Computed values

DD-r2SCAN predicts that the complex formed by a silicon substitutional on zirconium and a carbon substitutional on oxygen in m-ZrO2 (ground-state structure at each charge state q) (remark: not checked against measurements) has a min eig(P_ij), elastic dipole tensor, q = +2, E_F − E_VBM = 0 (positive for expansion) of -9.9 eV, a P_2 (principal elastic dipole components ordered P_1 ≤ P_2 ≤ P_3, positive = expansive), q = +2, E_F = E_VBM of -4.7 eV and a P_max(q = +2, E_F = E_VBM), largest eigenvalue of the elastic dipole tensor (positive = expansion) of 3.4 eV.
RPBE//rev-vdW-DF2 predicts that the reaction N2O* → NO* + N* on Ru(0001) precovered with 1.3 dmbd per nm² (1.59 nm² cell, dmbd: 2,3-dimethylbutadiene) has a forward barrier E_a,fwd, referenced to the adsorbed reactant of 0.02 eV, an E_a of the reverse step, with the products adsorbed apart as the reference of 2.26 eV and an energy of the activated complex relative to the reactant in the gas phase of -0.21 eV.
collision-limit rate theory on ωB97M-V//ωB97X-D3(BJ) (ωB97X-V for some structures) predicts that the protonolysis reaction MoCl5 + CH3C(O)OH → Mo(CH3C(O)O)Cl4 + HCl in the gas phase (remark: this method missed its lab check on rates; no saddle was found, and the real rate may be far lower) has a log10 k_∞ at 100 °C (upper limit, k_∞ in cm³ molecule⁻¹ s⁻¹) of -9.5, a log10 k_∞ at 200 °C (upper limit, k_∞ in cm³ molecule⁻¹ s⁻¹) of -9.5, a log10 k_∞ at 300 °C (upper limit, k_∞ in cm³ molecule⁻¹ s⁻¹) of -9.5 and a log10 k_∞ at 400 °C (upper limit, k_∞ in cm³ molecule⁻¹ s⁻¹) of -9.5.
r2SCAN on HSE06 geometries predicts that the complex formed by a nitrogen substitutional on oxygen and an aluminum substitutional on lanthanum in hexagonal La2O3 (charge 0, spin 1/2, on the O site with 6 La at a mean 2.73 Å, about Cs symmetry, nucleus: N with 5 La at 2.43 to 2.75 Å, part of the defect and with the most spin) (remark: this charge is never the stable one; in a test radical the isotropic part was over 25% off the all-electron value) has a ¹⁴N isotropic hyperfine coupling constant of 40.6 MHz and a ¹⁴N dipolar HFCC A_dip (A∥ = A_iso + 2A_dip) of 37.0 MHz.
RPBE gives cobalt at the coincidence-lattice interface between Mo(110) and the N-terminated (000-1) face of wurtzite-structure AlN (1 solute per 0.84 nm², 6:5 surface unit cell match, twist angle 19.5°, AlN strain 1.4% and -0.6%) (remark: not checked against measurements; an idealized interface, with no sites tried inside the AlN) an energy change on moving the solute from a substitutional site in bulk Mo to the most stable segregation site of -0.52 eV.
B3LYP-D4/C-PCM gives the second intermediate in the aqueous cleavage of the Si-Si bond of SiF3-Si(OH)3 (a cluster model of silicon) by HF (3 further explicit waters, etchant at 1 mol/L, associative path; at this point: with the bond broken and a new group on the center) a d(Si–Si) for the bond to the leaving group of 4.731 Å, a length of the new Si-O bond of 1.659 Å and an angle subtended at the central atom by the added group and the leaving group of 50 degrees.
B3LYP-D4/C-PCM gives the third intermediate in the aqueous cleavage of the Ge-N bond of GeF3-NHGe(OH)3 (a cluster model of the oxidised surface of a nitride of Ge) by H3PO4 (3 further explicit waters, etchant at 1 mol/L, associative path; at this point: adduct) a Ge-N bond distance (bond to the leaving group) of 2.019 Å.
HSE06 predicts that Be on C's site next to interstitial H in C (space group Fd-3m) (charge 0, spin 1/2, about Cs symmetry, nucleus: C with 4 C at 1.53 to 1.55 Å, 2.42 Å from the atom with the most spin, mean of 2 alike) (remark: probably depends on the cell's size) has a smallest-magnitude principal value of the ¹³C hyperfine tensor of 9.12 MHz, an A(¹³C) principal value (second largest in magnitude) of 9.32 MHz, a largest-magnitude principal value of the ¹³C hyperfine tensor of 24.5 MHz and a core-polarization contribution to the ¹³C isotropic hyperfine coupling constant of -5.31 MHz.
HSE06 gives the nitrogen interstitial in ordered Ga0.5Al0.5Sb (space group P-4m2, No. 115) (ordered alloy) (remark: a lower state may be missing; this method missed its lab check on levels) a ZPL (h⁺ capture at q = -1) of 0.57 eV, a lattice reorganization energy λ (h⁺ capture, initial q = -1) of 0.29 eV and a ΔE_b (classical, nonradiative hole capture, q = -1) of 0.07 eV.
LAK on r2SCAN geometries gives an O atom (bonded to 3 In and 1 Zn; 3.14 Å from the defect) at interstitial H (charge -1; as H on metal; nearest metals Ga at 1.7 Å, Zn at 2.2 Å, In at 2.2 Å, Zn at 2.8 Å and In at 3.1 Å) in amorphous mixed oxide of indium, gallium and zinc in the atomic proportions 1:1:2 (remark: such values missed their lab check; a learned potential made the glass; usually not the lowest form at this charge) a nuclear quadrupole coupling constant C_Q of ¹⁷O of 0.82 MHz.
RPBE//rev-vdW-DF2 gives AlI3 adsorbed on the Al-terminated (110) face of Al3Ti after preadsorption of 3.6 N(CH3)2 species per nm² (A = 1.4 nm²) (remark: the same calculation in rev-vdW-DF2 missed its lab check on clean surfaces; the layer rearranges into a higher form than its reference, and a lower one may exist; an adsorbed state may be short-lived; it may split as it lands) a shift in adsorption energy vs. the clean surface (positive if weaker) of 2.08 eV.
HSE06 gives Ca on Al's site next to interstitial H in wurtzite AlN (space group P63mc) (net spin 1 μB at charge -1 and 0 μB at charge -2) (remark: one charge is never the lowest (negative U); the pair isn't bound at some charges; such energies were too low in their lab check) a classical (Franck-Condon) emission energy for radiative electron capture at charge -1 of 1.41 eV, an E_abs for electron photoemission to the conduction band from q = -2 (vertical) of 3.90 eV, a vertical emission energy for radiative capture of a hole by the defect in charge state -2 of 1.69 eV and a vertical absorption energy for exciting a valence band electron to the defect at charge -1 of 4.18 eV.
PBEsol on HSE06 geometries predicts that Rh on Hf's site in monoclinic HfO2 (space group P21/c) (charge -2, spin 1/2, about C1 symmetry, nucleus: O with 3 Hf at 2.08 to 2.14 Å, 2.54 Å from the atom with the most spin) (remark: the sign means little, as η is near 1) has a ¹⁷O quadrupole coupling constant of -0.59 MHz.
HSE06 ΔSCF on r2SCAN geometries gives the complex formed by a zinc substitutional on gallium and a silicon substitutional on gallium in monoclinic Ga2O3 (charge 0, on the Ga site with 4 O at 1.84 to 1.87 Å, atom: Zn with 4 O at 1.90 to 1.99 Å, part of the defect) (remark: such values missed their lab check, which had only other elements) a Zn 2p binding energy minus that of zinc substituting for gallium in charge state -1 of 0.61 eV.
r2SCAN predicts that an added Zr atom in a-NbN (inserted into the largest voids, then relaxed, average over sites) (remark: this method missed its lab check; a learned potential made the glass; an estimate, as the glass settled further at some sites; other atoms move most in some hops; single hops understate the barrier to diffusion) has an E_sol at the TS of the minimum-barrier hop (vs. bulk Zr) of 1.01 eV.
LDA on rescaled PBEsol geometries gives the Ir(210) surface (space group Fm-3m, No. 225) (unreconstructed (110) vicinal) (remark: not checked against measurements) a γ_surf of 3.70 J/m^2.
r2SCAN on HSE06 geometries predicts that the complex formed by an oxygen monovacancy and a silicon substitutional on hafnium in ordered Hf0.5Zr0.5O2 (space group Pc, No. 7) (polar orthorhombic phase, Hf and Zr in alternate (001) planes, charge +1, spin 1/2, on the O site with 2 Hf and 2 Zr at a mean 2.19 Å, about C1 symmetry, nucleus: Hf with 7 O at 2.07 to 2.26 Å, 3.77 Å from the atom with the most spin) (remark: hardly checked against measurements for such a metal; this charge is never the stable one; the isotropic part lacks core polarization) has an isotropic hyperfine coupling constant of ¹⁷⁷Hf of 12.3 MHz and a ¹⁷⁷Hf anisotropic hyperfine parameter b (A∥ = a + 2b) of 0.50 MHz.
r2SCAN gives Hf0.5Zr0.5O2 (polar orthorhombic Pca2₁) doped with Ag on 6.25% of the cation sublattice and charge-balanced by vacancies on 4.69% of O sites (σ = 0, Hf15Zr15Ag2O61 SQS (one configuration), monodomain, direction 1 = longest axis, direction 3 = +P defined from the fluorite structure) (remark: not checked against measurements) a piezoelectric stress constant e31 of 0.22 C/m², a piezoelectric stress constant e32 of -1.38 C/m², a piezoelectric stress constant e15 of 0.22 C/m² and a piezoelectric stress constant e24 of 0.85 C/m².
PBEsol gives diffusion of interstitial sodium in wurtzite BeO (path: the lowest for long-range travel within one plane, charge +1) (remark: not checked against measurements) a lowest principal value of the migration dipole tensor, P_saddle − ⟨P_ground⟩ with the ground state averaged over its orientations (positive when it dilates the lattice) of -3.3 eV, a second-largest eigenvalue of the migration dipole tensor P_sad − ⟨P_gs⟩, ground state averaged over its orientations, positive sign for dilation of -3.3 eV and a highest principal value of the activation elastic dipole tensor (saddle point minus orientation-averaged ground state, positive for expansion) of 7.3 eV.
rev-vdW-DF2 gives an adlayer of NiCp on Al-terminated Ni2Al3(10-11) (A = 1.21 nm²) a work function at a coverage of 3.3 per nm² of 3.58 eV, a mean net charge per adsorbate from Bader analysis, coverage 3.3 per nm² of -1.53 e, a work function at a coverage of 4.1 per nm² of 4.22 eV and a mean net charge per adsorbate from Bader analysis, coverage 4.1 per nm² of -1.52 e.
RPBE on r2SCAN geometries gives a substitutional manganese impurity in Re (space group P63/mmc, No. 194) a magnetic moment on the Mn atom of 1.95 Bohr magnetons.
r2SCAN ΔSCF on r2SCAN+rVV10 geometries gives a surface Co atom (bonded to 9 Co, and to N of the adsorbate; 0.2 Å above the adsorbate-free surface's top heavy atom) beside intact adsorbed BuNH2 on clean Co(0001) surface (surface coverage 1.19 nm⁻²) (remark: its lab check passed, but had no case like this; about the mean of a spin-split line) a ΔE_B(Co 2p3/2) relative to the substrate line of -0.08 eV, an initial-state term of ΔE_B(Co 2p3/2) relative to the substrate line of -0.16 eV and a Co 2p3/2 core-level shift from the substrate line (final-state part only) of 0.08 eV.
DD-PBE0 on HSE06 geometries predicts that interstitial O next to interstitial O in cubic Y2O3 (space group Ia-3) (charge +1, spin 1/2, about C1 symmetry) has a N↑ − N↓ summed over all O atoms of 1.01 electrons and a N↑ − N↓ summed over all Y atoms of -0.01 electrons.
HSE06 gives a Si vacancy holding 2 added H near the interface of SiO2 on Si0.75Ge0.25(001) with the in-plane lattice of Si (within Si0.75Ge0.25, 3.5 Å from interface no. 1) (remark: one site in one model; a nearby site is lower; a lower state of another sort isn't counted; not checked against measurements) an E_b relative to 2 free H atoms (positive if bound), at fixed charge q = -2 of 5.68 eV and an energy released on binding 2 free H atoms, E_F = E_CBM of Si0.75Ge0.25 of 5.75 eV.
r2SCAN predicts that a platinum substitutional on gallium in ordered Ga0.125Al0.875N (space group Cm, No. 8) (ordered alloy) has a platinum Bader net charge at a total defect charge of -3 of -0.66 e.
r2SCAN+rVV10 predicts that the removal of one surface atom as CoBr3(g) on initially bare CoSi2(111), ending in a Si-Co-Si trilayer, after adsorbing 16.4 Br per nm² (1.10 nm² cell) (remark: not checked against measurements; a rebuilt layer, which a real surface needn't reach; an upper bound; r2SCAN+rVV10's magnetism here may be an artefact) has an energy cost of removal at the easiest site found, with any ligands abstracted from the surface of 5.12 eV.
rev-vdW-DF2 predicts that a cluster of 5 W atoms on the clean rutile TiO2(110) surface (unreacted with the surface) (remark: the same calculation in r2SCAN+rVV10 missed its lab check; depends on the slab's thickness; the flat form isn't level) has an energy of the heaped or upright form relative to the flat-lying form of -1.86 eV.
HSE06 predicts that an N vacancy with 2 H atoms added near the interface between Si2N2O and Si(001) (0.2 Å deep in Si, measured from interface 1) (remark: one site in one model) has a net spin magnetic moment in charge state 0 of 1 Bohr magnetons and a largest Hirshfeld-projected spin on any one atom, an Si atom, charge state 0 of 0.44 Bohr magnetons.
r2SCAN on PBEsol geometries gives randomly placed Cl atoms on Si sites in ZrSi2 (space group Cmcm) (5.9 per 100 lattice sites, or 9% of the Si sites) an electronic density of states at the Fermi energy, N(E_F) of 0.30 states/(eV atom).
ωB97M-V//ωB97X-D3(BJ) predicts that the gas-phase oxidative addition Rh(C2H4)(acac) + HF → RhH(C2H4)(acac)F (acac: acetylacetonate) (remark: this method missed its lab check on transition metals' reaction enthalpies; a species has a lower, rearranged form) has an enthalpy change from reactants to products at 298 K of -49.6 kJ mol⁻¹, a ΔG of reaction at 100 °C and 1 bar of 3.5 kJ mol⁻¹, a ΔG of reaction at 200 °C and 1 bar of 17.9 kJ mol⁻¹, a ΔG of reaction at 300 °C and 1 bar of 32.2 kJ mol⁻¹ and a ΔG of reaction at 400 °C and 1 bar of 46.4 kJ mol⁻¹.
r2SCAN predicts that an added K atom in a-Ru37Ta37N26 (inserted into the largest voids, then relaxed, average over sites) (remark: a learned potential made the glass) has a Bader charge of K at the saddle point of the lowest-barrier hop of 0.66 e, a QTAIM atomic volume of K at the saddle point of the hop with the smallest migration barrier of 14.5 Å3, a magnetic moment of K at the saddle point of the jump with the lowest migration barrier of 0 Bohr magnetons and a minimum K–neighbour separation at the saddle point of the most facile hop of 2.45 Å.
binary-encounter-Bethe (BEB) theory on Hartree-Fock orbitals with an ωB97M-V threshold gives gaseous LaH(NEtMe)2 (name: bis(ethylmethylamido)hydridolanthanum) (remark: not checked against measurements) a total ionisation cross section σ_ion for 8 eV electrons of 0.116 Å², a total ionisation cross section σ_ion for 10 eV electrons of 1.04 Å², a total ionisation cross section σ_ion for 12 eV electrons of 2.43 Å², a total ionisation cross section σ_ion for 15 eV electrons of 5.01 Å², a total ionisation cross section σ_ion for 20 eV electrons of 10.6 Å² and a total ionisation cross section σ_ion for 30 eV electrons of 18.7 Å².